1. gaseous RhS2⁺, triplet, rearranged, cation of: rhodium disulfide: B2GP-PLYP-D3(BJ)//ωB97X-D3(BJ) (remark: the singlet is spin-contaminated, so the true gap is probably about twice this; a ground state's spin is unsure) electronic energy of the singlet relative to the triplet 0.08 eV